amorphous In-Ga-Zn oxide (In:Ga:Zn = 1:3:6), Zn atom (neighbours O at 1.87, 1.91, 1.93 and 2.24 Å; nearest metal Zn at 2.94 Å; 4.67 Å from the defect) at an O vacancy (charge +1; the missing O was bonded to 2 Ga and 2 Zn; nearest metals Ga at 1.8 Å, Zn at 2.2 Å, Zn at 2.4 Å, Ga at 3.0 Å and Zn at 3.1 Å) / r²SCAN (remark: a learned potential made the glass; it may ionize in a larger cell; this form is never the stable one in HSE06) / net s spin on the atom (in its PAW sphere) 0.008 electrons / net p spin on the atom (in its PAW sphere) 0.005 electrons / net d spin on the atom (in its PAW sphere) 0.000 electrons
amorphous Ga-Zn mixed oxide with a molar Ga-to-Zn ratio of 1:5, Zn atom (neighbours O at 1.88, 1.92, 1.99 and 2.20 Å; nearest metal Zn at 2.62 Å; 4.67 Å from the defect) at an O vacancy (charge +1; the missing O was bonded to 5 Zn; nearest metals Zn at 2.2 Å, Zn at 2.2 Å, Zn at 2.3 Å, Zn at 2.4 Å and Zn at 2.7 Å) / HSE06 on r2SCAN geometries (remark: a learned potential made the glass; it may ionize in a larger cell; this form is never the stable one in HSE06) / net s spin on the atom (in its PAW sphere) 0.003 electrons / net p spin on the atom (in its PAW sphere) 0.003 electrons / net d spin on the atom (in its PAW sphere) 0.002 electrons
amorphous In-Zn mixed oxide with a molar In-to-Zn ratio of 1:3, O atom (neighbours Zn at 1.86 Å (which has 4 O), Zn at 1.88 Å (3 O), Zn at 1.94 Å (4 O); 3.07 Å from the defect) at an O vacancy (charge +1; the missing O was bonded to 4 Zn; nearest metals Zn at 1.7 Å, Zn at 2.0 Å, Zn at 2.4 Å, Zn at 2.5 Å and Zn at 3.4 Å) / LAK on r2SCAN geometries (remark: a learned potential made the glass; this form is never the stable one in HSE06) / net s spin on the atom (in its PAW sphere) 0.005 electrons / net p spin on the atom (in its PAW sphere) 0.057 electrons
amorphous In-Ga oxide (In:Ga = 1:1), O atom (neighbours Ga at 1.88 Å (which has 4 O), In at 2.05 Å (5 O), In at 2.23 Å (6 O); 2.46 Å from the defect) at an O vacancy (charge +1; the missing O was bonded to 1 In and 2 Ga; nearest metals Ga at 1.7 Å, Ga at 2.0 Å, In at 2.3 Å, In at 3.5 Å and In at 3.5 Å) / LAK on r2SCAN geometries (remark: a learned potential made the glass; this form is never the stable one in HSE06) / net s spin on the atom (in its PAW sphere) 0.007 electrons / net p spin on the atom (in its PAW sphere) 0.057 electrons
amorphous Ga-Zn mixed oxide with a molar Ga-to-Zn ratio of 1:1, Zn atom (neighbours O at 1.88, 1.96 and 2.08 Å; nearest metal Ga at 2.58 Å; 2.09 Å from the defect) at an O vacancy (charge +1; the missing O was bonded to 2 Ga and 1 Zn; nearest metals Ga at 1.5 Å, Ga at 2.0 Å, Zn at 2.1 Å, Ga at 3.3 Å and Ga at 3.4 Å) / HSE06 on r2SCAN geometries (remark: a learned potential made the glass; this form is never the stable one in HSE06) / net s spin on the atom (in its PAW sphere) 0.052 electrons / net p spin on the atom (in its PAW sphere) 0.062 electrons / net d spin on the atom (in its PAW sphere) 0.018 electrons
amorphous In-Ga-Zn oxide (In:Ga:Zn = 2:1:2), O atom (neighbours Zn at 1.99 Å (which has 4 O), In at 2.10 Å (5 O), In at 2.17 Å (6 O), In at 2.18 Å (5 O); 2.84 Å from the defect) at an O vacancy (charge +1; the missing O was bonded to 2 In and 1 Zn; nearest metals In at 2.0 Å, In at 2.1 Å, Zn at 2.3 Å, Zn at 2.9 Å and Ga at 3.6 Å) / LAK on r2SCAN geometries (remark: a learned potential made the glass; it may ionize in a larger cell; this form is never the stable one in HSE06) / net s spin on the atom (in its PAW sphere) 0.007 electrons / net p spin on the atom (in its PAW sphere) 0.040 electrons
amorphous InGaZnO4 of low density (4.75 g/cm³), In atom (neighbours O at 2.05, 2.06, 2.07, 2.12 and 2.56 Å; nearest metal Ga at 3.07 Å; 2.69 Å from the defect) at interstitial H (charge 0; as H on metal; nearest metals Zn at 1.8 Å, Zn at 1.8 Å, In at 2.7 Å, Ga at 2.9 Å and In at 3.1 Å) / r²SCAN (remark: a learned potential made the glass; the structure isn't a minimum in HSE06; this form is never the stable one in HSE06) / net s spin on the atom (in its PAW sphere) -0.002 electrons / net p spin on the atom (in its PAW sphere) -0.002 electrons / net d spin on the atom (in its PAW sphere) 0.000 electrons
amorphous In-Zn oxide (In:Zn = 1:5), In atom (neighbours O at 2.09, 2.13, 2.16, 2.18 and 2.21 Å; nearest metal Zn at 2.97 Å; 4.91 Å from the defect) at an O vacancy (charge +1; the missing O was bonded to 1 In and 4 Zn; nearest metals Zn at 2.0 Å, Zn at 2.0 Å, Zn at 2.0 Å, In at 2.5 Å and Zn at 2.7 Å) / LAK on r2SCAN geometries (remark: a learned potential made the glass; it may ionize in a larger cell; this form is never the stable one in HSE06) / net s spin on the atom (in its PAW sphere) 0.002 electrons / net p spin on the atom (in its PAW sphere) 0.000 electrons / net d spin on the atom (in its PAW sphere) 0.000 electrons